Calculated properties

rev-vdW-DF2 run on CH3N(CH2)CH3 on Al/Ni-terminated NiAl(110) finished: shortest bond from adsorbate C to surface Ni = 2.03 Å, shortest bond from adsorbate N to surface Al = 2.07 Å, longest C-N bond length within the adsorbate = 1.51 Å
ωB97M-V/C-PCM//B3LYP-D4 with no outer waters and a literature proton hydration energy run on ionization of [SnCl3(OH)(H2O)2] in water to its conjugate base [SnCl3(OH)2(H2O)]⁻ and H⁺ (remark: the same calculation in ωB97M-V/SMD missed its lab check) finished: pKa at 25 °C = -1.7
DFT-r2SCAN run on non-crystalline In-Ga oxide of metal composition In:Ga = 1:1, In atom (bonded to 5 O; 3.43 Å from the defect) at an O vacancy (charge +2; the missing O was bonded to 2 In and 1 Ga; nearest metals Ga at 2.5 Å, In at 2.5 Å, In at 2.6 Å, Ga at 2.7 Å and In at 3.4 Å) (remark: such values missed their lab check, which had only other elements; a learned potential made the glass) finished: quadrupole coupling C_Q of ¹¹⁵In = 205 MHz, field-gradient asymmetry η = 0.19
rev-vdW-DF2 run on WCl6 on Si-terminated tetragonal WSi2(112) in the presence of preadsorbed tungsten (18.5 × 10¹⁴ atoms/cm²), periodic surface cell of 1.24 square nanometres (remark: an adsorbed state may be short-lived; it may split as it lands; the layer is metastable) finished: net Bader charge on the adsorbate = -1.55 e, work function change on adsorption = 1.03 eV, highest harmonic wavenumber of the adsorbate = 351 cm-1
DFT-r2SCAN run on interstitial fluorine in amorphous indium gallium zinc oxide (In:Ga:Zn = 4:1:1), q = -1, fluoride, d(F–In) = 2.16 Å, 2.26 Å, 2.38 Å (remark: a learned potential made the glass) finished: highest harmonic wavenumber of the defect's atoms, with the host held = 382 cm-1, Bader charge of that F = -0.81 e
LAK ΔSCF on r2SCAN geometries run on a-HfO2 between two Ti3AlC(001) contacts, O atom (bonded to 1 Al at 1.84 Å, 1 Hf at 1.95 Å and 1 Ti at 2.07 Å; 1.3 Å outside the electrode's outer plane) in a stack (remark: atoms' shifts narrowly missed their lab check; one small model of the interface; the stack's own moments are left out; the shift's zero is unsure by a few tenths of an eV) finished: core-level O 1s binding-energy shift (relative to the mean line 3 to 5.5 Å from the metal in the amorphous HfO2) = -0.65 eV
DFT-PBEsol run on interstitial H in a stack of amorphous HfO2 between TiN(001) electrodes with 5.2 extra O per nm², electrode side of interface 1, 3.2 Å from the interface, 8.6×10¹³ /cm² (remark: one site in one model; only its sign was checked against measurements) finished: shift of the electron barrier (positive if the effective work function rises) = 0.00 eV
r2SCAN+rVV10 run on amorphous SiO2 of low density, reaction Si-O + H2O → Si-OH + H-O of one molecule with one Si-O bond, at one 1.63 Å bond picked as typical, with the attacked Si bonded to 4 O, and the leaving O to 2 Si at an angle of 127° to the bond (remark: the glass is a bond-switching model) finished: zero-point correction to the energy of the molecule beside the bond before it reacts (relative to the free gas and the empty glass) = 0.05 eV, zero-point correction to the transition-state energy (relative to the free gas and the empty glass) = 0.03 eV
r2SCAN + Boltzmann transport with a constant mean free path run on tetragonal sodium zinc antimonide [P4/nmm], crystal structure from r2SCAN (remark: not checked against measurements; it has a gap, or nearly one, in some functional, so may be no metal) finished: transverse orbital magnetoresistance Δρ/ρ (averaged over three axes, with field times mean free path at 100 T nm) = 7.1 %, transverse orbital magnetoresistance Δρ/ρ (averaged over three axes, with field times mean free path at 1000 T nm) = 160 %, longitudinal orbital magnetoresistance Δρ/ρ (averaged over three axes, with field times mean free path at 100 T nm) = 2.4 %, longitudinal orbital magnetoresistance Δρ/ρ (averaged over three axes, with field times mean free path at 1000 T nm) = 14 %
ωB97X-D3(BJ) run on gaseous ReMe4⁻, singlet, anion of: tetramethylrhenium finished: zero-point energy = 3.769 eV
r2SCAN+rVV10//rev-vdW-DF2 run on CN adsorbed on W(110) (remark: the same calculation in rev-vdW-DF2 missed its lab check) finished: formation energy (against CH4(g), NH3(g) and H2(g)) = 0.26 eV
LAK on r2SCAN geometries run on amorphous InGaZnO4 of low density (5.53 g/cm³), O atom (bonded to 1 In, 1 Ga and 2 Zn; 3.45 Å from the defect) at an O vacancy (charge 0; the missing O was bonded to 2 In and 1 Ga; nearest metals In at 1.9 Å, In at 2.0 Å, Ga at 2.9 Å, Zn at 3.9 Å and Zn at 4.0 Å) (remark: such values missed their lab check; a learned potential made the glass) finished: quadrupole coupling C_Q of ¹⁷O = -2.85 MHz
transition-state theory on r2SCAN+rVV10 run on clean Mo(110), reaction MoCl5 → MoCl4* + Cl* at a full inhibitor layer of pentanenitrile (bound by BuCN → C5H8N* + ½ H2; 2.6 per nm²), less one molecule per cell,, A = 1.54 nm², P = 10 Pa (remark: not checked against measurements; the product can fall back, so it assumes a further step that takes 1 s; with estimated vibrations) finished: log10 of the net rate per site in s⁻¹, ignoring competing reactions (250 °C) = 0.6, log10 of the net rate per site in s⁻¹, ignoring competing reactions (400 °C) = 0.5, log10 of the net rate per site in s⁻¹, ignoring competing reactions (550 °C) = 0.4
ωB97X-D3(BJ) run on PtCl2(CO)2 + CH3OH → PtH(CH3O)Cl2(CO)2 (gas phase, oxidative addition) finished: O-H distance (broken bond, in the product) = 2.54 Å, O-H Mayer bond order (broken bond, in the product) = 0.00, Pt-O distance (new bond in the product) = 1.96 Å, Pt-O Mayer bond order (new bond in the product) = 0.75, Pt-H distance (new bond in the product) = 1.53 Å, Pt-H Mayer bond order (new bond in the product) = 0.86
HISS run on V_O + Cl near the interface of a-SiO2 on a-InGaZnO4, 0.3 Å into the a-SiO2 from interface 1 (remark: one site in one model; a nearby site is lower; a lower state of another sort isn't counted; not checked against measurements) finished: binding energy (positive if bound) relative to a free Cl atom (Fermi level at the VBM of amorphous InGaZnO4) = -0.09 eV, binding energy (positive if bound) relative to a free Cl atom (Fermi level at mid-gap of amorphous InGaZnO4) = 1.69 eV
DFT-HSE06 run on an O vacancy near the interface of amorphous Al2O3 on β-Ga2O3(-201), 1.1 Å into the β-Ga2O3 from interface 1, total charge +1, reaction: H in the O vacancy → the vacancy + H on a nearby anion (remark: one path at one site in one model; the products have a lower arrangement; not checked against measurements) finished: reverse barrier = 0.40 eV, reaction energy (final less initial state) = 1.13 eV